Simulation summary

1. CoPt2Ni in Pmmm, (110) surface, 6.5 Å film: PBE density of states within about 0.2 eV of the Fermi level 1.339 states/eV per atom, spin polarisation near the Fermi level -70.87 %, largest spin moment on one atom 2.135 μB
2. GdFe2Ge2 (100) in I4/mmm, d_slab = 8.0 Å: PBEsol density of states within about 0.2 eV of the Fermi level 0.815 states/eV per atom, spin polarisation near the Fermi level -29.88 %, largest spin moment on one atom 6.717 μB